First-principles data

Q: What does r²SCAN with HSE06 band edges give for Al(Zr) in Zr3Ca2O8 [C2/m, no. 12] (on the 2a site, fractional coordinates 0, 0, 0) (remark: further charges may be stable)?
A: The PL band width W(300 K) for electron capture by the 0 state is 0.76 eV.

Q: What does r²SCAN with HSE06 band edges give for P(i) in hafnon (hafnium orthosilicate) (remark: further charges may be stable)?
A: The full width at half maximum of the emission band at 300 K for hole capture at charge -1 is 0.72 eV.

Q: What does r²SCAN with HSE06 band edges give for Sb(Ge) in CuGePS [R3m, no. 160]?
A: The full width at half maximum of the emission band at 300 K for hole capture at charge 0 is 0.23 eV.

Q: What does r²SCAN with HSE06 band edges give for Mg(Ga) in Ga2SrSi2O8 [P21/c, no. 14] (4e (0.43, 0.07, 0.73))?
A: The PL band width W(300 K) for electron capture by the 0 state is 0.80 eV.

Q: What does r²SCAN with HSE06 band edges give for V(H) in barium hydroxybromide [Pnma, no. 62]?
A: The PL band width W(300 K) for electron capture by the 0 state is 0.64 eV.

Task: estimate the r²SCAN with HSE06 band edges result for Ge on Si's site in BaGeSi3O9 [P-6c2].
Answer: full width at half maximum of the emission band at 300 K for hole capture at charge -2 0.83 eV

Q: What does r²SCAN with HSE06 band edges give for Hf vacancy in Hf3ZrO8 [P-1] (site 2i at 0.22 0.21 0.48) (remark: further charges may be stable)?
A: The PL band width W(300 K) for electron capture by the -3 state is 0.76 eV.

Task: estimate the r²SCAN with HSE06 band edges result for In on Si's site in MgSi2B12 [Pnma] (site 4c at 0.08 0.25 0.87) (remark: further charges may be stable).
Answer: full width at half maximum of the emission band at 300 K for hole capture at charge -1 0.35 eV

Q: What does r²SCAN with HSE06 band edges give for N(O) in tetragonal β-bismuth(III) oxide (Wyck. 4d, x/a = 0, y/b = 0.5, z/c = 0.4)?
A: The PL band width W(300 K) for electron capture by the 0 state is 0.45 eV.

Q: What does r²SCAN with HSE06 band edges give for V(Sr) in Ca5SrO6 [C2/m, no. 12]?
A: The PL band width W(300 K) for electron capture by the -1 state is 0.58 eV.

Task: estimate the r²SCAN with HSE06 band edges result for N(O) in Bi6ZnO15P2 [C2, no. 5] (crystallographic site 4c, frac. coords. [0.18, 0.69, 0.85]).
Answer: PL band width W(300 K) for electron capture by the 0 state 0.64 eV

Q: What does r²SCAN with HSE06 band edges give for O vacancy in Sm2O2(CN2) [P-3m1] (remark: further charges may be stable)?
A: The full width at half maximum of the emission band at 300 K for hole capture at charge +1 is 0.61 eV.

Task: estimate the HSE06 result for N(O) in bixbyite lanthana.
Answer: PL band width W(300 K) for electron capture by the 0 state 0.58 eV

Task: estimate the r²SCAN+rVV10 with HSE06 band edges result for Te(i) in ordered Hg0.5Zn0.5Te [P-4m2, no. 115].
Answer: PL band width W(300 K) for electron capture by the +1 state 0.23 eV

Q: What does r²SCAN with HSE06 band edges give for Y(Co) in Co3YO6 [C2/m, no. 12] (Wyckoff position 4h (0, 0.17, 0.5)) (remark: further charges may be stable)?
A: The full width at half maximum of the emission band at 300 K for hole capture at charge -1 is 0.53 eV.

Task: estimate the r²SCAN with HSE06 band edges result for La(Ca) in scheelite-type calcium molybdate (remark: further charges may be stable).
Answer: full width at half maximum of the emission band at 300 K for hole capture at charge 0 0.68 eV